Calculated properties

| formula | symmetry | case | theory | remark | result |
|---|---|---|---|---|---|
| gaseous EtC≡CEt | - | name: 3-hexyne | binary-encounter-Bethe (BEB) theory on Hartree-Fock orbitals with an ωB97M-V threshold | not checked against measurements | electron-impact ionization rate constant (Maxwellian EEDF, Te = 2 eV) 4.4e-16 m³/s; electron-impact ionization rate constant (Maxwellian EEDF, Te = 3 eV) 3.2e-15 m³/s; electron-impact ionization rate constant (Maxwellian EEDF, Te = 5 eV) 2e-14 m³/s; electron-impact ionization rate constant (Maxwellian EEDF, Te = 10 eV) 1e-13 m³/s |
| Mo | #229 | tungsten replacing molybdenum at the pure screw (1/2)⟨111⟩ dislocation, slip vector 1/2⟨111⟩, line sense along ⟨111⟩, one defect per 8.1 Å of dislocation length | DFT-PBEsol | the same calculation in r2SCAN missed its lab check in other metals; only the best place tried, as it's hardly bound or is repelled | dislocation binding energy Eb (Eb > 0 means attraction) 0.00 eV |